Computed values

## hafnium iron selenide HfFeSe [F-43m, cubic], +2.4% uniaxial deformation along [111]
rSCAN results
theoretical bandgap energy: 0.00 eV